Simulation summary

We ran r2SCAN on Y₃GeOS in P2₁/m and found that its density of states at the Fermi level is 0.28 per eV per atom.